Calculated properties

H abstraction from (CH₃)₂NNH₂* forming CH₃N(CH₂)NH₂* and H* on Rh(111) functionalized with 1.9 acac per nm², 1.57 nm² cell, acac: acetylacetonate
functional: harmonic transition-state theory on optB88-vdW//rev-vdW-DF2
remark: the same calculation in rev-vdW-DF2 missed its lab check on clean surfaces' barriers; the barrier may be too high, as the path starts above the reactants' lowest state; may be too fast, as any rise to the separated fragments isn't counted
log10 of the forward rate constant in s⁻¹ (200 °C): 5.4
log10 of the forward rate constant in s⁻¹ (300 °C): 6.8
log10 of the forward rate constant in s⁻¹ (400 °C): 7.8

Nb₄N₃ (I4/mmm, no. 139), Sc diffusion by exchange with a vacancy, substituting for Nb, as a complex with a vacant Nb site
functional: RPBE on r²SCAN geometries
remark: the same calculation in r2SCAN missed its lab check
activation energy of diffusion at a fixed vacancy concentration: 3.35 eV

the reaction HCHO* → CH2* + O* on Ru(0001) precovered with 2.9 CH2CHCH2 per nm², 1.02 nm² cell
functional: rev-vdW-DF2
remark: this method missed its lab check on clean surfaces' barriers; any barrier to entering the layer is left out
energy of the transition state relative to the gas-phase reactant: -0.56 eV

Ni₃Si (Pm3̄m, no. 221), Mo diffusion by exchange with a vacancy, substituting for Ni, as a complex with a vacant Ni site
functional: PBEsol on r²SCAN geometries
remark: not checked against measurements
solute-vacancy binding energy (positive if they attract): 0.27 eV

(101) surface of α-cristobalite SiO₂ with 4.9 Q³ silanols/nm², band of the O-H stretch of weakly hydrogen-bonded OH bonded to Si (the higher in wavenumber of 2 such; 2 modes per cell) at the reacting site before the step O-SiMe3* + AlMe3 → O-AlMe2* + SiMe4 (earlier: SiMe3(NMe2) binds at O-H and loses NMe2 as HNMe2), simulation cell of 1.6 nm²
functional: r²SCAN+rVV10
remark: such values missed their lab check in r2SCAN+rVV10
harmonic wavenumber of the band's lowest mode: 3742 cm-1
harmonic wavenumber of the band's highest mode: 3760 cm-1

amorphous Ga-Zn mixed oxide with a molar Ga-to-Zn ratio of 1:1, Zn atom (bonded to 4 O; 3.90 Å from the defect) (the lower in coupling of 2 such) at an O vacancy (charge 0; the missing O was bonded to 1 Ga and 3 Zn; nearest metals Zn at 1.4 Å, Zn at 1.8 Å, Zn at 2.1 Å, Ga at 2.2 Å and Ga at 3.5 Å)
functional: HSE06 on r²SCAN geometries
remark: such values missed their lab check; a learned potential made the glass
quadrupole coupling C_Q of ⁶⁷Zn: 23.3 MHz

fluorinated w-ZnO(101̄0), 11.9 F nm⁻², surface F atom (bonded to 3 Zn; 1.3 Å below the adsorbate-free surface's top heavy atom) beside reacted MoF6 (split into F5MoO (with O from the slab, on Zn) and F (on Zn)), surface coverage 0.75 nm⁻²
functional: HSE06 ΔSCF on r²SCAN+rVV10 geometries
remark: its lab check passed, but had no case like this; the surface is metastable, as it has a lower form; other products may be lower
core-level F 1s binding energy (from the vacuum level of the adsorbate-free surface, calibrated to one measured line): 691.44 eV

bixbyite Y₂O₃, (V_Y–Hᵢ) defect complex, charge -1, spin 1/2, on the Y site with 6 O at a mean 2.28 Å, about C1 symmetry, nucleus: O with 3 Y at 2.29 to 2.39 Å, with the most spin
functional: hybrid DFT (HSE06)
remark: this charge is never the stable one
isotropic ¹⁷O hyperfine coupling a: -42.3 MHz
axial ¹⁷O hyperfine coupling b (A∥ = a + 2b): -127 MHz
quadrupole coupling eQVzz/h of ¹⁷O: -15.3 MHz
field-gradient asymmetry η: 0.04
net spin on the atom (in its Voronoi cell): 0.883 electrons
net s spin on the atom (in its PAW sphere): 0.012 electrons

oxygen vacancy near the a-HfO₂/a-SiO₂ interface (model 2), distance from interface 1 into the amorphous HfO₂: 1.0 Å
functional: TASK
remark: one site in one model; the same calculation in HSE06 missed its lab check
transition level above valence band of amorphous HfO2 (+1/0): 3.52 eV

4H-SiC (P6₃mc, no. 186), (F_C–V_C) defect complex, C h site and C k site, spin polarization 0 μB at q=+1, 1 μB at q=0, metastable atomic arrangement at q=0
functional: DD-r²SCAN
remark: it has rearranged away from the named sites; such values missed their lab check
vertical emission energy if radiative (electron capture at charge +1): 0.56 eV
vertical photoionization energy (electron release from charge 0): 1.55 eV
vertical emission energy if radiative (hole capture at charge 0): 1.95 eV
vertical photoionization energy (hole release from charge +1): 2.94 eV

overall reaction WF₆(g) + 6 SiH(CH₃)₃(g) → W(s) + 6 SiF(CH₃)₃(g) + 3 H₂(g)
functional: r²SCAN+rVV10//rev-vdW-DF2
remark: this method missed its lab check, putting depositions too far uphill
electronic reaction energy: -5.90 eV
reaction free energy with each gas at 1 bar (200 °C): -7.09 eV
reaction free energy with each gas at 1 bar (300 °C): -7.31 eV
reaction free energy with each gas at 1 bar (400 °C): -7.55 eV

β-Ga₂O₃, point defect Pᵢ, charge state +5, free-carrier scattering neglected, defect concentration 1 × 10²⁰ cm⁻³, directionally averaged
functional: r²SCAN + T-matrix and Boltzmann transport
remark: this method missed its lab check on dopants that give free carriers; the defect's scattering is probably a little low; rough, as a distortion around the defect is nearly unstable
lattice thermal conductivity at 300 K (with only the defect's force-constant change, as if it had no mass): 8.45 W/(m K)

gas-phase dissociative ionization e⁻ + MgCpPh → MgCp + Ph⁺ + 2 e⁻
functional: ωB97M-V//ωB97X-D3(BJ)
remark: not checked against measurements
thermochemical threshold energy at 0 K: 11.35 eV

GaN, point defect Hg_Ga, charge +1, spin 1, about Cs symmetry, nucleus: Ga with 4 N at 1.93 to 1.96 Å, 3.92 Å from the atom with the most spin, mean of 2 alike
functional: r²SCAN on HSE06 geometries
remark: the isotropic part lacks core polarization; in a test radical the isotropic part was over 25% off the all-electron value
isotropic ⁶⁹Ga hyperfine coupling a: -20.2 MHz
axial ⁶⁹Ga hyperfine coupling b (A∥ = a + 2b): 1.16 MHz

SiH3SiHSiH3 adsorbed on Ru/Si-terminated CsCl-type RuSi(110) precovered with 3.1 PF3 per nm², 0.97 nm² cell
functional: RPBE//rev-vdW-DF2
remark: the same calculation in rev-vdW-DF2 missed its lab check on clean surfaces; an adsorbate has partly split; an adsorbed state may be short-lived
formation energy (against SiH4(g) and H2(g)): -0.12 eV

amorphous In-Ga-Zn oxide (In:Ga:Zn = 2:3:1), O atom (bonded to 4 Ga; 2.63 Å from the defect) at an O vacancy (charge 0; the missing O was bonded to 1 In, 2 Ga and 1 Zn; nearest metals In at 1.6 Å, Ga at 1.7 Å, Ga at 2.3 Å, Zn at 2.8 Å and Ga at 3.4 Å)
functional: DFT (r2SCAN)
remark: such values missed their lab check; a learned potential made the glass; the sign means little, as η is near 1
quadrupole coupling C_Q of ¹⁷O: 3.44 MHz
field-gradient asymmetry η: 0.99